Simulation summary

A 2D slab of GeSb₂Te₄ (uniaxially strained in-plane by +0.5%, normal to a shortest lattice vector) was studied in PBEsol (remark: doubtful), where its ionization potential equals 4.53 eV. A 2D slab of SbScSeTe₂ (both in-plane lattice constants changed by +1.2%) was studied in PBEsol (remark: doubtful), where its ionization potential equals 5.77 eV. A 2D slab of Bi₂Se₃ was studied in PBE, where its ionization potential equals 6.00 eV. A 2D slab of Br₃V (both in-plane lattice constants changed by +0.5%) was studied in LAK, where its ionization potential equals 6.28 eV.